First-principles data

Fm-3m SrO(100) on I4/mmm Ba4As2O(001) by r2SCAN+rVV10 → work per unit area to separate the interface into two free surfaces 0.526 J m⁻², minimum atom–atom distance between film and substrate 2.70 angstrom, interfacial dipole energy -0.767 eV
amorphous SiO2/HfO2 with an oxide layer of 50% Mg and 50% Sc by r2SCAN (remark: a learned potential made the glass) → Vth change -0.277 V, additional thickness 1.81 angstrom, excess energy per cation over the crystalline oxide 0.135 eV
Fd-3m ZrW2(100) on Fm-3m Cu(100) by r2SCAN+rVV10 → work per unit area to separate the interface into two free surfaces 4.02 J m⁻², minimum atom–atom distance between film and substrate 2.45 angstrom, CPD -0.400 eV
β-(AlxGa1−x)2O3 (x = 0.125)/β-Al0.5In0.25Ga1.25O3 heterojunction on β-Ga2O3(001) by a dielectric-dependent hybrid + SOC (remark: this method failed a lab check: barrier for holes) → valence band offset of β-Al0.25Ga1.75O3 with respect to β-Al0.5In0.25Ga1.25O3 -0.0757 eV
MoxW1−xS2 (x = 0.25)/PtSeTe vdW heterojunction by r2SCAN+rVV10 → interlayer binding energy 15.9 meV Å⁻², interface spacing 3.62 angstrom, interface dipole potential step 0.0876 eV
MgF2(110) grown on PbS(110), coincidence cell 3 by r2SCAN+rVV10 with HSE06 band edges → valence band offset of MgF2 with respect to PbS -6.42 eV, conduction band offset of MgF2 with respect to PbS 2.77 eV
I-4 Cu2ZnSnSe4(100) on F-43m ZnSe(100) by r2SCAN+rVV10 → work per unit area to separate the interface into two free surfaces 1.74 J m⁻², minimum atom–atom distance between film and substrate 2.36 angstrom, interfacial dipole energy -1.26 eV
InSb(110) grown on YScO3(001) by r2SCAN+rVV10 with HSE06 band edges → valence band offset of InSb with respect to YScO3 2.88 eV, conduction band offset of InSb with respect to YScO3 -3.34 eV